Simulation summary

Formula; Space group; System; Functional; Remark; Result
amorphous In-Ga-Zn oxide (In:Ga:Zn = 3:2:1); -; "Zn atom (neighbours O at 1.94, 1.99, 2.03 and 2.03 Å; nearest metal Ga at 3.02 Å; 2.9 Å from the defect) at an O vacancy (charge +2; the missing O was bonded to 3 In and 1 Ga; nearest metals Ga at 2.1 Å, In at 2.3 Å, In at 2.4 Å, In at 2.8 Å and Zn at 2.9 Å)"; r²SCAN; "not checked against measurements; a learned potential made the glass; includes a lasting rearrangement of the glass; without the cell's charged background, about 0.2 eV higher per unit of positive charge; with the core hole its sign may differ"; "ΔE_B(Zn 1s, initial state) with respect to the pristine-film Zn average -0.07 eV; initial-state zinc 1s core-electron binding energy minus that of the same atom without the defect -0.59 eV"
bare Ru(0001) surface; -; "reaction MoCl5 → MoCl4* + Cl* at a full inhibitor layer of acetic acid (bound by AcOH → C2H3O2* + ½ H2; 7.6 per nm²), less one molecule per cell,, supercell area of 1.57 nm²"; r2SCAN+rVV10; "not checked against measurements; the inhibitors move aside, over an unknown barrier"; adsorbed-product state energy with respect to the isolated reactants -2.37 eV
α-cristobalite SiO2(101) with 2.4 OSiMe3 and 2.4 OH per nm²; -; "surface Si atom (bonded to O and 2 C, and to F of the adsorbate; 1.3 Å below the adsorbate-free surface's top heavy atom) beside reacted NF3 (split into CH3F2N (with CH3 from the slab, with no bond to the surface) and F (on Si)), coverage 0.61 per nm²"; PBEsol ΔSCF on r2SCAN+rVV10 geometries; "its lab check passed, but had no case like this; one of several forms of this termination; other products may be lower"; "silicon 2p3/2 ionisation energy referred to the adsorbate-free surface's vacuum level after calibration against a single measured line 106.62 eV; E_B(Si 2p3/2) − E_B(substrate Si 2p3/2) -0.96 eV"
PtTe2; P-3m1; r2SCAN structure; HSE06; without dispersion, so weakly bound layers or chains may lie too far apart; "Sharvin conductance per unit area through the (0001) plane 0.295 ×10¹⁵ S/m²; Sharvin conductance per unit area through the (10-10) plane 0.268 ×10¹⁵ S/m²; Sharvin conductance per unit area through the (11-20) plane 0.270 ×10¹⁵ S/m²; Sharvin conductance per unit area through the (10-11) plane 0.273 ×10¹⁵ S/m²"
the reaction Ir(EtCp)(cod)* → Ir(cyclo[C(CHCH3)CHCHCHCH])(cod)* + H* on Ir(211); -; cod: 1,5-cyclooctadiene; RPBE//rev-vdW-DF2; -; "activation barrier relative to the adsorbed reactant 0.81 eV; saddle-point energy with respect to the gaseous reactant 0.20 eV"
Ga dangling bond with two As and one O back-bond near the Al2O3/cation-terminated In0.5Ga0.5As(001) interface; -; 0.5 Å into the In0.5Ga0.5As from interface 2, the lower cation-terminated (001) face of In0.5Ga0.5As against Al2O3, total charge 0, reaction: Ga• + H2O → Ga-OH + H; HSE06 + transition-state theory with a kT/h prefactor; "one path at one site in one model; the released atom ends up bonded, not free; the products have a lower arrangement; not checked against measurements"; "log10 of the backward rate constant in s⁻¹, including ZPE correction, at 125 °C 9.8; log10 of the backward rate constant in s⁻¹, including ZPE correction, at 400 °C 11.3"
isolated neutral Al–V atom pair; -; head-on impact, CM-frame energies, lowest electronic state obtained; scalar-relativistic Hartree-Fock; not checked against measurements; "apsis of the collision at 1000 eV 0.4307 Å; apsis of the collision at 3000 eV 0.279 Å"
electron-impact ion-pair formation from gas-phase CBr2I2 giving CBrI2⁺ and Br⁻; -; -; r2SCAN-D4//ωB97X-D3(BJ); not checked against measurements; thermodynamic threshold energy at 0 K 6.23 eV